* Fe$_{13}$Ge$_{3}$ (space group Pm$\bar{3}$m), substitutional Ru impurity at the Ge site, 1 in 6: r²SCAN density of electronic states g(E) within roughly 0.4 eV on either side of the Fermi level 0.594 states/eV per atom, spin polarization P close to the Fermi level -34.10 %, cell spin magnetic moment 68.77 μ_B, maximum spin magnetic moment on a single atom 2.879 μ_B
* Ca3Mg2Ag (space group C2/m), neutral Mg vacancy (next to 2 Ag, 8 Ca and 4 Mg), 36-atom cell, from the pure elements: GGA-PBEsol E$_{form}$ 0.70 eV
* SnTiNb2S8, neutral S vacancy (site 7 of 8) in a sheet, 36-atom cell: GFN1-xTB (tight binding) density of electronic states g(E) within roughly 0.4 eV on either side of the Fermi level 0.689 states/eV per atom
* O$_{6}$Ru$_{2}$Sr (space group P6$_{3}$/mcm): MACE-MPA-0 (machine-learned potential) bulk modulus 79 GPa
* NiAl2O4 (space group I41/amd), W substituting for Ni, 1 in 4: r²SCAN density of electronic states g(E) within roughly 0.4 eV on either side of the Fermi level 0.229 states/eV per atom, spin polarization P close to the Fermi level -88.88 %, cell spin magnetic moment 2 μ_B, maximum spin magnetic moment on a single atom 1.683 μ_B
* Cs$_{2}$GeI$_{4}$ (space group I4/mmm), (1 0 0)-oriented surface, 14.5 Å film: HSEsol theoretical electronic band gap 1.50 eV
* α-silicon nitride, substitutional Mn impurity at the Si site (site 1 of 2), 1 in 24: BLYP cell spin magnetic moment 3 μ_B, maximum spin magnetic moment on a single atom 2.549 μ_B
* BaCuAs (space group I41md): GGA-PBEsol C44 33.45 GPa, ν$_{H}$ 0.249, longitudinal sound velocity v$_{l}$ (polycrystalline) 4.086 km/s, transverse elastic wave velocity in the polycrystal 2.362 km/s, Debye characteristic temperature from elastic data 270.0 K